Calculated properties

r2SCAN meta-GGA run on wurtzite-stannite Cu2ZnGeS4 (Pmn21), Ag substituting for Cu, 1 in 8 finished: substitution energy = 0.53 eV
r2SCAN meta-GGA run on CaPdIn (P31m, trigonal), neutral Pd vacancy (next to 3 Ca and 6 In), supercell size: 27 atoms finished: mean outward shift of the defect site's first shell of neighbours = -0.039 Å, largest shift of a host atom = 0.182 Å
DD-PBE0 run on RbTe (Pbam, orthorhombic) finished: calculated widest gap near the Fermi level = 1.946 eV, calculated gap between filled and empty levels = 1.946 eV
r2SCAN meta-GGA run on K2SrThSe4 (P2/m), Ce substituting for Th, 1 in 4 finished: substitution energy = 0.68 eV
DFT (PBEsol) run on RhPt3Zn4 (P4/mmm, tetragonal) finished: density of states within about 0.4 eV of the Fermi level = 0.255 states/eV per atom
DFT (PBEsol) run on Hf3ZrW2Si6C12 (P31m, trigonal) finished: formation energy = 0.03 eV/atom
r2SCAN meta-GGA run on LaAu2AgAl2 (P-3m1), neutral Ag vacancy, 24-atom cell finished: density of states within about 0.4 eV of the Fermi level = 0.482 states/eV per atom
rev-vdW-DF2+SOC run on Ta4Cr (I4/m, tetragonal), (100) face, t_film = 3.6 Å finished: work function = 4.19 eV